First-principles data

r2SCAN+rVV10//rev-vdW-DF2 predicts that cyclo[CH(CH3)CH2CH2CH2CH2] adsorbed on Ir(211) (remark: the same calculation in rev-vdW-DF2 missed its lab check) has a binding energy to the surface (negative if bound) of -1.09 eV and a reaction energy of formation from gaseous CH4 and gaseous H2 of 3.47 eV. RPBE//rev-vdW-DF2 predicts that cyclo-CH2CH2CH2CH2CH2CH2CH2CH2 adsorbed on Rh(211) (remark: the same calculation in rev-vdW-DF2 missed its lab check) has a binding energy to the surface (negative if bound) of 0.45 eV and a reaction energy of formation from gaseous CH4 and gaseous H2 of 7.25 eV. RPA+rSE@PBEsol//r2SCAN+rVV10 predicts that H2S adsorbed on α-quartz SiO2(10-10) with 7.6 vicinal silanols per nm² (coverage 0.76 per nm², intact) (remark: the same calculation in CCSD(T)-corrected RPA+rSE missed its lab check) has a ΔE_ads (negative means binding) of -0.35 eV. rev-vdW-DF2 gives Al(NMe2)3 adsorbed on bare Cu(111) (coverage 0.67 per nm², intact) (remark: the same calculation in r2SCAN+rVV10 missed its lab check; counts from the monomer, though the vapour can be largely dimers) a ΔE_ads (negative means binding) of -1.61 eV. r2SCAN+rVV10 predicts that MgCp2 adsorbed on Si(100)-(2×1), with one OH and one H on each dimer, and every OH on the same side of the row (coverage 0.85 per nm², intact) (remark: not checked against measurements) has a ΔE_ads (negative means binding) of -0.69 eV. r2SCAN+rVV10//rev-vdW-DF2 predicts that AlCl* on Al-terminated θ-CuAl2(001) (remark: the same calculation in rev-vdW-DF2 missed its lab check) has a binding energy to the surface (negative if bound) of -2.00 eV and a formation energy E_f with respect to solid aluminum and gaseous HCl and H2 of -1.23 eV. rev-vdW-DF2 gives CH2CHCCH adsorbed on Ru(10-15) (remark: this method missed its lab check) a binding energy to the surface (negative if bound) of -4.18 eV and a reaction energy of formation from gaseous CH4 and gaseous H2 of 2.72 eV. ωB97M-V//r2SCAN+rVV10 gives SiH4 on OH/H-terminated Ge(100)-(2×1), one of each per dimer, with the OH groups all on one side of the dimer row (coverage 0.78 per nm², intact) (remark: not checked against measurements) a ΔE_ads (negative means binding) of -0.35 eV. HSE06-D3//r2SCAN+rVV10 gives SiH2(NEt2)2 adsorbed on amorphous Al2O3 with 7.2 OH per nm² (coverage 0.45 per nm², intact) (remark: not checked against measurements; one small patch, and a learned potential made the glass; the surface is metastable, as it has a lower form) a ΔE_ads (negative means binding) of -1.35 eV. r2SCAN+rVV10 predicts that SiH(NMe2)3 adsorbed on hydroxylated monoclinic ZrO2(-111), with 4.5 bridging OH per nm² (coverage 0.75 per nm², intact) (remark: not checked against measurements; a bond of the surface opens) has a ΔE_ads (negative means binding) of -1.33 eV. HSE06-D3//r2SCAN+rVV10 gives the CO2 adsorption complex on OH-covered amorphous HfO2, with 6.7 OH groups/nm² (coverage 0.84 per nm², intact) (remark: not checked against measurements; one small patch, and a learned potential made the glass; at best metastable, as a reacted form is lower in r2SCAN+rVV10) a ΔE_ads (negative means binding) of -0.48 eV. rev-vdW-DF2//r2SCAN+rVV10 gives HfF4 adsorbed on diamond(100)-(2×1), with one H on each dimer atom (coverage 0.99 per nm², intact) (remark: not checked against measurements) a ΔE_ads (negative means binding) of -0.23 eV. RPBE-D3//r2SCAN+rVV10 predicts that SiMe3(NHSiMe3) adsorbed on β-Si3N4(0001) with 6.0 F and 6.0 NH per nm² (coverage 0.67 per nm², intact) (remark: not checked against measurements) has a ΔE_ads (negative means binding) of -0.56 eV. r2SCAN+rVV10//rev-vdW-DF2 gives the SiH3Br adsorbate on the silicon-terminated (111) face of C54-structured TiSi2 already covered by 17.6 additional silicon atoms per square nanometer (1.36 nm² cell) (remark: the same calculation in rev-vdW-DF2 missed its lab check on clean surfaces; the surface itself rearranges; the layer rearranges into a lower form than its reference; the layer has a lower arrangement that the search missed; the search may have missed a lower arrangement of the layer) a binding energy to the surface (negative if bound) of -0.43 eV. r2SCAN+rVV10 predicts that SiMeCl3 adsorbed on bare TiN(100) (coverage 0.86 per nm², intact) (remark: this method missed its lab check; at best metastable, as a reacted form is lower in r2SCAN+rVV10) has a ΔE_ads (negative means binding) of -1.78 eV.